Computed values

compound  symmetry  system  theory  remark  result
ZnO  I4cm  (110) surface, 13.5 Å film  SevenNet-l3i5 (machine-learned potential)  -  surface formation energy 0.9 J/m²
NiPd3Se8  C2/m  two-dimensional crystal, 1 layer  r2SCAN-L  -  calculated minimum direct energy gap 0.972 eV
TaMn2Ge  P4/mmm  -  DFT-PBEsol  -  E_f -0.2 eV atom⁻¹
IrRh  Pmmn  -  DFT (LDA)  -  volume per atom 13 Å^3/atom
C15 Cr2Nb  -  Sb at the Nb position, 1 in 8  r2SCAN+rVV10  -  ΔE_sub 0.2 eV
Al3InSr2Zn4  P-4m2  neutral Al vacancy defect (4-fold site), 30-atom cell  hybrid DFT (HSE06)  -  DOS near EF (about ±0.4 eV) 0.367 states/eV per atom
HgTe4Zn3  Pmm2  As at the Te position (next to 2 Hg and 2 Zn), 1 in 16  r2SCAN+SOC  doubtful: it includes the strain energy of another functional's geometry  ΔE_sub 0.9 eV
Ge7S2SeTe4  Cm  neutral S-on-Ge antisite (site 7 of 7), 42-atom cell  DFT (LDA)  doubtful: the k-points may have missed a band edge, or a crossing of bands  calculated HOMO-LUMO gap 0.045 eV
MnScSi  Pnma  -  hybrid DFT (HSE06)  -  DOS near EF (about ±0.4 eV) 0.402 states/eV per atom; spin polarization ratio near the Fermi energy -56.83 %; maximum local spin moment 4.104 Bohr magnetons
AsIn4P3(11-20) slab  P3m1  6.3 Å film  r2SCAN+D3(BJ)-ATM  -  ionization energy 5.6 eV
Ba2LaO6Ru  P-1  Lu at the Ba position, 1 in 6  AM05  not the ground state; doubtful: differences from other cells or methods may come from unequal k-meshes, smearings or other settings  maximum local spin moment 1.713 Bohr magnetons
Cu2SSe2Si  Cmc21  -  DFT-PBEsol  -  reciprocal of the direction-averaged inverse hole effective mass 0.618 m₀; Hill shear modulus 32.35 GPa; Young's modulus (Voigt–Reuss–Hill average) 85.52 GPa; Poisson's ratio (Voigt–Reuss–Hill average) 0.322; polycrystalline P-wave velocity 4.979 km s⁻¹